First-principles data

| compound | system | functional | remark | result |
|---|---|---|---|---|
| gas-phase protolysis Ir(acac)(cod) + HN(CH3)2 → Ir(N(CH3)2)(cod) + Hacac | Hacac: acetylacetone (enol), acac: acetylacetonate, cod: 1,5-cyclooctadiene | collision-limit rate theory on r²SCAN-D4//ωB97X-D3(BJ) | the same calculation in ωB97M-V missed its lab check on rates; no saddle was found, and the real rate may be far lower | log10 k∞ at 100 °C (upper limit, k∞ in cm³ molecule⁻¹ s⁻¹) -30.2; log10 k∞ at 200 °C (upper limit, k∞ in cm³ molecule⁻¹ s⁻¹) -25.5; log10 k∞ at 300 °C (upper limit, k∞ in cm³ molecule⁻¹ s⁻¹) -22.4; log10 k∞ at 400 °C (upper limit, k∞ in cm³ molecule⁻¹ s⁻¹) -20.2 |
| the gas-phase reaction Al(CH3CH(CH3)O)(CH3)2 + B(OH)(OSiH3)2 → Al(OB(OSiH3)2)(CH3)2 + CH3CH(CH3)OH | second reactant: a molecular model of boron's hydroxyl; surface modeled: silica | collision theory for hard spheres 5 Å across | not checked against measurements; no saddle was found, and the real rate may be far lower | log10 k∞ at 100 °C (upper limit, k∞ in cm³ molecule⁻¹ s⁻¹) -9.5; log10 k∞ at 200 °C (upper limit, k∞ in cm³ molecule⁻¹ s⁻¹) -9.5; log10 k∞ at 300 °C (upper limit, k∞ in cm³ molecule⁻¹ s⁻¹) -9.5; log10 k∞ at 400 °C (upper limit, k∞ in cm³ molecule⁻¹ s⁻¹) -9.4 |
| protonolysis reaction GaF3 + (CH3)3CNH2 → Ga((CH3)3CNH)F2 + HF in the gas phase | - | collision-limit rate theory on CCSD(T)//ωB97X-D3(BJ) | the same calculation in ωB97M-V missed its lab check on rates; no saddle was found, and the real rate may be far lower; the pair may be trapped as a complex | log10 k∞ at 100 °C (upper limit, k∞ in cm³ molecule⁻¹ s⁻¹) -11.5; log10 k∞ at 200 °C (upper limit, k∞ in cm³ molecule⁻¹ s⁻¹) -11.2; log10 k∞ at 300 °C (upper limit, k∞ in cm³ molecule⁻¹ s⁻¹) -11.0; log10 k∞ at 400 °C (upper limit, k∞ in cm³ molecule⁻¹ s⁻¹) -10.8 |
| the gas-phase oxidative addition Ir(hfac)(CO) + SiH2Cl2 → Ir(SiH2Cl)(hfac)Cl(CO) | hfac: hexafluoroacetylacetonate | collision theory for hard spheres 5 Å across | not checked against measurements; no saddle was found, and the real rate may be far lower; one step's saddle wasn't found in DFT; may be far slower at low pressure | log10 k∞ at 100 °C (upper limit, k∞ in cm³ molecule⁻¹ s⁻¹) -9.6; log10 k∞ at 200 °C (upper limit, k∞ in cm³ molecule⁻¹ s⁻¹) -9.6; log10 k∞ at 300 °C (upper limit, k∞ in cm³ molecule⁻¹ s⁻¹) -9.5; log10 k∞ at 400 °C (upper limit, k∞ in cm³ molecule⁻¹ s⁻¹) -9.5 |
| gas-phase oxidative addition Rh(acac) + Cl2 → Rh(acac)Cl2 | acac: acetylacetonate | collision theory for hard spheres 5 Å across | not checked against measurements; no saddle was found, and the real rate may be far lower; may be far slower at low pressure | log10 k∞ at 100 °C (upper limit, k∞ in cm³ molecule⁻¹ s⁻¹) -9.5; log10 k∞ at 200 °C (upper limit, k∞ in cm³ molecule⁻¹ s⁻¹) -9.5; log10 k∞ at 300 °C (upper limit, k∞ in cm³ molecule⁻¹ s⁻¹) -9.4; log10 k∞ at 400 °C (upper limit, k∞ in cm³ molecule⁻¹ s⁻¹) -9.4 |
| homogeneous gas reaction in which TiH3Br and SiH4 swap ligands to yield TiH4 and SiH3Br | - | collision-limit rate theory on PW6B95-D3(BJ)//ωB97X-D3(BJ) | not checked against measurements; no saddle was found, and the real rate may be far lower | log10 k∞ at 100 °C (upper limit, k∞ in cm³ molecule⁻¹ s⁻¹) -27.8; log10 k∞ at 200 °C (upper limit, k∞ in cm³ molecule⁻¹ s⁻¹) -23.9; log10 k∞ at 300 °C (upper limit, k∞ in cm³ molecule⁻¹ s⁻¹) -21.3; log10 k∞ at 400 °C (upper limit, k∞ in cm³ molecule⁻¹ s⁻¹) -19.5 |
| gas-phase conversion of In(OH)2F to In(OH)3 via protonolysis by H2O with release of HF | - | collision-limit rate theory on PBE0-D3(BJ)//ωB97X-D3(BJ) | the same calculation in ωB97M-V missed its lab check on rates; no saddle was found, and the real rate may be far lower | log10 k∞ at 100 °C (upper limit, k∞ in cm³ molecule⁻¹ s⁻¹) -14.1; log10 k∞ at 200 °C (upper limit, k∞ in cm³ molecule⁻¹ s⁻¹) -13.2; log10 k∞ at 300 °C (upper limit, k∞ in cm³ molecule⁻¹ s⁻¹) -12.5; log10 k∞ at 400 °C (upper limit, k∞ in cm³ molecule⁻¹ s⁻¹) -12.0 |
| insertion reaction TiI4 + SiHCl → Ti(SiHClI)I3 in the gas phase | - | collision theory for hard spheres 5 Å across | not checked against measurements; no saddle was found, and the real rate may be far lower; one step's saddle wasn't found in DFT; may be far slower at low pressure; a second search found a slower path, over a saddle | log10 k∞ at 100 °C (upper limit, k∞ in cm³ molecule⁻¹ s⁻¹) -9.5; log10 k∞ at 200 °C (upper limit, k∞ in cm³ molecule⁻¹ s⁻¹) -9.5; log10 k∞ at 300 °C (upper limit, k∞ in cm³ molecule⁻¹ s⁻¹) -9.4; log10 k∞ at 400 °C (upper limit, k∞ in cm³ molecule⁻¹ s⁻¹) -9.4 |
| homogeneous gas reaction in which CuI and SiH2Cl2 swap ligands to yield CuH and SiHCl2I | - | collision-limit rate theory on PW6B95-D3(BJ)//ωB97X-D3(BJ) | not checked against measurements; no saddle was found, and the real rate may be far lower; a second search found a slower path, over a saddle | log10 k∞ at 100 °C (upper limit, k∞ in cm³ molecule⁻¹ s⁻¹) -22.1; log10 k∞ at 200 °C (upper limit, k∞ in cm³ molecule⁻¹ s⁻¹) -19.4; log10 k∞ at 300 °C (upper limit, k∞ in cm³ molecule⁻¹ s⁻¹) -17.7; log10 k∞ at 400 °C (upper limit, k∞ in cm³ molecule⁻¹ s⁻¹) -16.4 |
| homogeneous gas reaction in which Ni(C2H5)Cl and Zn(C2H5)2 swap ligands to yield Ni(C2H5)2 and Zn(C2H5)Cl | - | collision theory for hard spheres 5 Å across | not checked against measurements; no saddle was found, and the real rate may be far lower; a second search found a slower path, over a saddle | log10 k∞ at 100 °C (upper limit, k∞ in cm³ molecule⁻¹ s⁻¹) -9.6; log10 k∞ at 200 °C (upper limit, k∞ in cm³ molecule⁻¹ s⁻¹) -9.5; log10 k∞ at 300 °C (upper limit, k∞ in cm³ molecule⁻¹ s⁻¹) -9.5; log10 k∞ at 400 °C (upper limit, k∞ in cm³ molecule⁻¹ s⁻¹) -9.4 |
| formation of RhH2(GeH3)(CO)3 from RhH(CO)3 and GeH4 by gas-phase oxidative addition | - | collision-limit rate theory on ωB97M-V//ωB97X-D3(BJ) | this method missed its lab check on rates; no saddle was found, and the real rate may be far lower; may be far slower at low pressure | log10 k∞ at 100 °C (upper limit, k∞ in cm³ molecule⁻¹ s⁻¹) -9.5; log10 k∞ at 200 °C (upper limit, k∞ in cm³ molecule⁻¹ s⁻¹) -9.5; log10 k∞ at 300 °C (upper limit, k∞ in cm³ molecule⁻¹ s⁻¹) -9.5; log10 k∞ at 400 °C (upper limit, k∞ in cm³ molecule⁻¹ s⁻¹) -9.5 |
| the gas-phase ligand exchange NiHCl + AlH3 → NiH2 + AlH2Cl | - | collision-limit rate theory on CCSD(T)//ωB97X-D3(BJ) | not checked against measurements; no saddle was found, and the real rate may be far lower; a large T1 diagnostic; a ground state's spin is unsure; the pair may be trapped as a complex | log10 k∞ at 100 °C (upper limit, k∞ in cm³ molecule⁻¹ s⁻¹) -9.4; log10 k∞ at 200 °C (upper limit, k∞ in cm³ molecule⁻¹ s⁻¹) -9.3; log10 k∞ at 300 °C (upper limit, k∞ in cm³ molecule⁻¹ s⁻¹) -9.3; log10 k∞ at 400 °C (upper limit, k∞ in cm³ molecule⁻¹ s⁻¹) -9.3 |
| gas-phase abstraction by a Br atom from Ru(C4H6)(PhEt) giving Ru(cyclo[C(CH2CH2)CHCHCHCHCH])(CH2CHCHCH2) and HBr | PhEt: ethylbenzene | collision-limit rate theory on r²SCAN-D4//ωB97X-D3(BJ) | not checked against measurements; no saddle was found, and the real rate may be far lower; the pair may be trapped as a complex | log10 k∞ at 100 °C (upper limit, k∞ in cm³ molecule⁻¹ s⁻¹) -13.2; log10 k∞ at 200 °C (upper limit, k∞ in cm³ molecule⁻¹ s⁻¹) -12.0; log10 k∞ at 300 °C (upper limit, k∞ in cm³ molecule⁻¹ s⁻¹) -11.2; log10 k∞ at 400 °C (upper limit, k∞ in cm³ molecule⁻¹ s⁻¹) -10.6 |
| protolysis SnCl2 + HN(CH3)2 → Sn(N(CH3)2)Cl + HCl (gas phase) | - | collision-limit rate theory on PW6B95-D3(BJ)//ωB97X-D3(BJ) | the same calculation in ωB97M-V missed its lab check on rates; no saddle was found, and the real rate may be far lower | log10 k∞ at 100 °C (upper limit, k∞ in cm³ molecule⁻¹ s⁻¹) -21.3; log10 k∞ at 200 °C (upper limit, k∞ in cm³ molecule⁻¹ s⁻¹) -19.0; log10 k∞ at 300 °C (upper limit, k∞ in cm³ molecule⁻¹ s⁻¹) -17.5; log10 k∞ at 400 °C (upper limit, k∞ in cm³ molecule⁻¹ s⁻¹) -16.4 |
| homogeneous gas reaction in which TiHCl3 and AlH3 swap ligands to yield TiH2Cl2 and AlH2Cl | - | collision-limit rate theory on PBE0-D3(BJ)//ωB97X-D3(BJ) | not checked against measurements; no saddle was found, and the real rate may be far lower | log10 k∞ at 100 °C (upper limit, k∞ in cm³ molecule⁻¹ s⁻¹) -13.4; log10 k∞ at 200 °C (upper limit, k∞ in cm³ molecule⁻¹ s⁻¹) -12.3; log10 k∞ at 300 °C (upper limit, k∞ in cm³ molecule⁻¹ s⁻¹) -11.5; log10 k∞ at 400 °C (upper limit, k∞ in cm³ molecule⁻¹ s⁻¹) -11.0 |
| gas-phase conversion of Ga(OH)F2 to Ga(OH)2F via protonolysis by H2O with release of HF | - | collision-limit rate theory on PW6B95-D3(BJ)//ωB97X-D3(BJ) | the same calculation in ωB97M-V missed its lab check on rates; no saddle was found, and the real rate may be far lower | log10 k∞ at 100 °C (upper limit, k∞ in cm³ molecule⁻¹ s⁻¹) -12.9; log10 k∞ at 200 °C (upper limit, k∞ in cm³ molecule⁻¹ s⁻¹) -12.2; log10 k∞ at 300 °C (upper limit, k∞ in cm³ molecule⁻¹ s⁻¹) -11.8; log10 k∞ at 400 °C (upper limit, k∞ in cm³ molecule⁻¹ s⁻¹) -11.4 |
| homogeneous gas reaction in which TiH3Br and BH3 swap ligands to yield TiH4 and BH2Br | - | collision-limit rate theory on r²SCAN-D4//ωB97X-D3(BJ) | not checked against measurements; no saddle was found, and the real rate may be far lower; the pair may be trapped as a complex | log10 k∞ at 100 °C (upper limit, k∞ in cm³ molecule⁻¹ s⁻¹) -27.5; log10 k∞ at 200 °C (upper limit, k∞ in cm³ molecule⁻¹ s⁻¹) -23.6; log10 k∞ at 300 °C (upper limit, k∞ in cm³ molecule⁻¹ s⁻¹) -21.1; log10 k∞ at 400 °C (upper limit, k∞ in cm³ molecule⁻¹ s⁻¹) -19.3 |
| gas-phase reaction Hf(CH3O)3Cp + cyclo[NHSiH2NHSiH2] → Hf(NHSiH2NHSiH2OCH3)(CH3O)2Cp | second reactant: a molecular model of a silazane ring of two Si; surface modeled: silicon nitride | collision-limit rate theory on ωB97M-V//ωB97X-D3(BJ) | not checked against measurements; no saddle was found, and the real rate may be far lower; the new group bends back onto the metal, which a surface may not allow; a structure keeps a stray imaginary mode; a second search found a slower path, over a saddle | log10 k∞ at 100 °C (upper limit, k∞ in cm³ molecule⁻¹ s⁻¹) -9.6; log10 k∞ at 200 °C (upper limit, k∞ in cm³ molecule⁻¹ s⁻¹) -9.5; log10 k∞ at 300 °C (upper limit, k∞ in cm³ molecule⁻¹ s⁻¹) -9.5; log10 k∞ at 400 °C (upper limit, k∞ in cm³ molecule⁻¹ s⁻¹) -9.5 |
| insertion reaction Ta(CH3)3Cl2 + SiCl2 → Ta(SiCl3)(CH3)3Cl in the gas phase | - | collision-limit rate theory on CCSD(T)//ωB97X-D3(BJ) | the same calculation in ωB97M-V missed its lab check on rates; no saddle was found, and the real rate may be far lower; may be far slower at low pressure | log10 k∞ at 100 °C (upper limit, k∞ in cm³ molecule⁻¹ s⁻¹) -9.6; log10 k∞ at 200 °C (upper limit, k∞ in cm³ molecule⁻¹ s⁻¹) -9.5; log10 k∞ at 300 °C (upper limit, k∞ in cm³ molecule⁻¹ s⁻¹) -9.5; log10 k∞ at 400 °C (upper limit, k∞ in cm³ molecule⁻¹ s⁻¹) -9.7 |
| the gas-phase ligand exchange Ga(C2H5)2(CH3) + Al(CH3)3 → Ga(C2H5)(CH3)2 + Al(C2H5)(CH3)2 | - | collision-limit rate theory on PBE0-D3(BJ)//ωB97X-D3(BJ) | not checked against measurements; no saddle was found, and the real rate may be far lower | log10 k∞ at 100 °C (upper limit, k∞ in cm³ molecule⁻¹ s⁻¹) -9.6; log10 k∞ at 200 °C (upper limit, k∞ in cm³ molecule⁻¹ s⁻¹) -9.5; log10 k∞ at 300 °C (upper limit, k∞ in cm³ molecule⁻¹ s⁻¹) -9.5; log10 k∞ at 400 °C (upper limit, k∞ in cm³ molecule⁻¹ s⁻¹) -9.4 |
| homogeneous gas reaction in which TiH2F2 and BH3 swap ligands to yield TiH3F and BH2F | - | collision-limit rate theory on ωB97M-V//ωB97X-D3(BJ) | not checked against measurements; no saddle was found, and the real rate may be far lower; the pair may be trapped as a complex | log10 k∞ at 100 °C (upper limit, k∞ in cm³ molecule⁻¹ s⁻¹) -20.1; log10 k∞ at 200 °C (upper limit, k∞ in cm³ molecule⁻¹ s⁻¹) -17.7; log10 k∞ at 300 °C (upper limit, k∞ in cm³ molecule⁻¹ s⁻¹) -16.1; log10 k∞ at 400 °C (upper limit, k∞ in cm³ molecule⁻¹ s⁻¹) -15.0 |
| gas-phase silylation reaction ScBr3 + SiHCl3 → Sc(SiCl3)Br2 + HBr | - | collision-limit rate theory on PW6B95-D3(BJ)//ωB97X-D3(BJ) | not checked against measurements; no saddle was found, and the real rate may be far lower; an atom bridges the metal and another atom in the product | log10 k∞ at 100 °C (upper limit, k∞ in cm³ molecule⁻¹ s⁻¹) -29.7; log10 k∞ at 200 °C (upper limit, k∞ in cm³ molecule⁻¹ s⁻¹) -25.5; log10 k∞ at 300 °C (upper limit, k∞ in cm³ molecule⁻¹ s⁻¹) -22.8; log10 k∞ at 400 °C (upper limit, k∞ in cm³ molecule⁻¹ s⁻¹) -20.9 |
| homogeneous gas reaction in which RuHF4 and AlH3 swap ligands to yield RuH2F3 and AlH2F | - | collision theory for hard spheres 5 Å across | not checked against measurements; no saddle was found, and the real rate may be far lower; needs a change of spin, so may be far slower | log10 of an upper bound on the rate constant in cm³ molecule⁻¹ s⁻¹ (100 °C, doublet path, high-pressure limit) -9.4; log10 of an upper bound on the rate constant in cm³ molecule⁻¹ s⁻¹ (200 °C, doublet path, high-pressure limit) -9.3; log10 of an upper bound on the rate constant in cm³ molecule⁻¹ s⁻¹ (300 °C, doublet path, high-pressure limit) -9.3; log10 of an upper bound on the rate constant in cm³ molecule⁻¹ s⁻¹ (400 °C, doublet path, high-pressure limit) -9.2 |
| the gas-phase protolysis InF3 + HN(CH3)2 → In(N(CH3)2)F2 + HF | - | collision-limit rate theory on r²SCAN-D4//ωB97X-D3(BJ) | the same calculation in ωB97M-V missed its lab check on rates; no saddle was found, and the real rate may be far lower; the pair may be trapped as a complex | log10 k∞ at 100 °C (upper limit, k∞ in cm³ molecule⁻¹ s⁻¹) -14.7; log10 k∞ at 200 °C (upper limit, k∞ in cm³ molecule⁻¹ s⁻¹) -13.7; log10 k∞ at 300 °C (upper limit, k∞ in cm³ molecule⁻¹ s⁻¹) -13.1; log10 k∞ at 400 °C (upper limit, k∞ in cm³ molecule⁻¹ s⁻¹) -12.6 |
| gas-phase conversion of Nb(NH2)3Cl2 to Nb(NH2)4Cl via protonolysis by NH3 with release of HCl | - | collision-limit rate theory on PBE0-D3(BJ)//ωB97X-D3(BJ) | the same calculation in ωB97M-V missed its lab check on rates; no saddle was found, and the real rate may be far lower; a second search found a slower path, over a saddle | log10 k∞ at 100 °C (upper limit, k∞ in cm³ molecule⁻¹ s⁻¹) -19.4; log10 k∞ at 200 °C (upper limit, k∞ in cm³ molecule⁻¹ s⁻¹) -17.4; log10 k∞ at 300 °C (upper limit, k∞ in cm³ molecule⁻¹ s⁻¹) -16.0; log10 k∞ at 400 °C (upper limit, k∞ in cm³ molecule⁻¹ s⁻¹) -15.0 |
| gas-phase reaction between TiCl4 and GeH3 yielding TiCl3 and GeH3Cl by abstraction | - | collision-limit rate theory on ωB97M-V//ωB97X-D3(BJ) | not checked against measurements; no saddle was found, and the real rate may be far lower | log10 k∞ at 100 °C (upper limit, k∞ in cm³ molecule⁻¹ s⁻¹) -9.5; log10 k∞ at 200 °C (upper limit, k∞ in cm³ molecule⁻¹ s⁻¹) -9.5; log10 k∞ at 300 °C (upper limit, k∞ in cm³ molecule⁻¹ s⁻¹) -9.4; log10 k∞ at 400 °C (upper limit, k∞ in cm³ molecule⁻¹ s⁻¹) -9.4 |
| the gas-phase ligand exchange Ni(CH2CHCH2)2 + Ga(CH3)3 → Ni(CH2CHCH2)(CH3) + Ga(CH2CHCH2)(CH3)2 | - | collision-limit rate theory on r²SCAN-D4//ωB97X-D3(BJ) | not checked against measurements; no saddle was found, and the real rate may be far lower | log10 k∞ at 100 °C (upper limit, k∞ in cm³ molecule⁻¹ s⁻¹) -29.5; log10 k∞ at 200 °C (upper limit, k∞ in cm³ molecule⁻¹ s⁻¹) -24.8; log10 k∞ at 300 °C (upper limit, k∞ in cm³ molecule⁻¹ s⁻¹) -21.7; log10 k∞ at 400 °C (upper limit, k∞ in cm³ molecule⁻¹ s⁻¹) -19.5 |
| homogeneous gas reaction in which ScHBr2 and SiH4 swap ligands to yield ScH2Br and SiH3Br | - | collision-limit rate theory on PBE0-D3(BJ)//ωB97X-D3(BJ) | not checked against measurements; no saddle was found, and the real rate may be far lower | log10 k∞ at 100 °C (upper limit, k∞ in cm³ molecule⁻¹ s⁻¹) -29.1; log10 k∞ at 200 °C (upper limit, k∞ in cm³ molecule⁻¹ s⁻¹) -24.7; log10 k∞ at 300 °C (upper limit, k∞ in cm³ molecule⁻¹ s⁻¹) -21.8; log10 k∞ at 400 °C (upper limit, k∞ in cm³ molecule⁻¹ s⁻¹) -19.8 |
| gas-phase protolysis Ni(tmeda)Cl2 + HN(CH3)2 → Ni(N(CH3)2)(tmeda)Cl + HCl | tmeda: tetramethylethylenediamine | collision-limit rate theory on PW6B95-D3(BJ)//ωB97X-D3(BJ) | the same calculation in ωB97M-V missed its lab check on rates; no saddle was found, and the real rate may be far lower | log10 k∞ at 100 °C (upper limit, k∞ in cm³ molecule⁻¹ s⁻¹) -31.5; log10 k∞ at 200 °C (upper limit, k∞ in cm³ molecule⁻¹ s⁻¹) -27.1; log10 k∞ at 300 °C (upper limit, k∞ in cm³ molecule⁻¹ s⁻¹) -24.1; log10 k∞ at 400 °C (upper limit, k∞ in cm³ molecule⁻¹ s⁻¹) -22.1 |
| gas-phase conversion of NbH3F2 to NbH4F via protonolysis by H2 with release of HF | - | collision-limit rate theory on ωB97M-V//ωB97X-D3(BJ) | this method missed its lab check on rates; no saddle was found, and the real rate may be far lower | log10 k∞ at 100 °C (upper limit, k∞ in cm³ molecule⁻¹ s⁻¹) -38.0; log10 k∞ at 200 °C (upper limit, k∞ in cm³ molecule⁻¹ s⁻¹) -31.5; log10 k∞ at 300 °C (upper limit, k∞ in cm³ molecule⁻¹ s⁻¹) -27.3; log10 k∞ at 400 °C (upper limit, k∞ in cm³ molecule⁻¹ s⁻¹) -24.3 |
| homogeneous gas reaction in which NbH3F2 and BH3 swap ligands to yield NbH4F and BH2F | - | collision-limit rate theory on PW6B95-D3(BJ)//ωB97X-D3(BJ) | not checked against measurements; no saddle was found, and the real rate may be far lower; one step's saddle wasn't found in DFT; the pair may be trapped as a complex | log10 k∞ at 100 °C (upper limit, k∞ in cm³ molecule⁻¹ s⁻¹) -18.8; log10 k∞ at 200 °C (upper limit, k∞ in cm³ molecule⁻¹ s⁻¹) -16.5; log10 k∞ at 300 °C (upper limit, k∞ in cm³ molecule⁻¹ s⁻¹) -15.0; log10 k∞ at 400 °C (upper limit, k∞ in cm³ molecule⁻¹ s⁻¹) -13.9 |
| homogeneous gas reaction in which ZrHCl3 and AlH3 swap ligands to yield ZrH2Cl2 and AlH2Cl | - | collision-limit rate theory on PBE0-D3(BJ)//ωB97X-D3(BJ) | not checked against measurements; no saddle was found, and the real rate may be far lower; the pair may be trapped as a complex | log10 k∞ at 100 °C (upper limit, k∞ in cm³ molecule⁻¹ s⁻¹) -15.5; log10 k∞ at 200 °C (upper limit, k∞ in cm³ molecule⁻¹ s⁻¹) -13.9; log10 k∞ at 300 °C (upper limit, k∞ in cm³ molecule⁻¹ s⁻¹) -12.9; log10 k∞ at 400 °C (upper limit, k∞ in cm³ molecule⁻¹ s⁻¹) -12.2 |